NaHgBiS4 (sodium mercury bismuth sulfide) in I-4 by DFT-HSE06 => computed band gap 1.68 eV
Ir-Al compound IrAl5 in Pmmm, under biaxial strain of +2.4% in the (010) plane, other dimensions fixed by MGGAC => computed band gap 0.00 eV
Sr3PbSe4 (strontium lead selenide) in P4/mmm, under biaxial strain of +1% in the (001) plane, other dimensions fixed by WC => computed band gap 1.28 eV
AsB2Sb in R3m, ε = +3% along [1-100], all other strain components zero by evGW0@r²SCAN => computed band gap 1.12 eV
KZnSb (potassium zinc antimonide) in P-6m2 by SCAN0 => computed band gap 1.84 eV
ordered Cs0.5Rb0.5Li2As0.5P0.5 in Pmm2 by DFT-HSE06 => computed band gap 1.34 eV
tetragonal Si2Y, +3% uniaxial strain parallel to [100] by DFT-HSE06 => computed band gap 0.00 eV; vs lab value: unstrained Si2Y (phase not stated): band gap 0 eV (metallic, no gap)
Sc-Cd compound ScCd2 in P6/mmm by DFT-r2SCAN => computed band gap 0.00 eV